When Au2Al3 in R-3m is calculated with DFT-r2SCAN, the density is 8.42 g/cm³, the cohesive energy is 3.96 eV/atom and the states at Fermi level is 0.279 per eV per atom.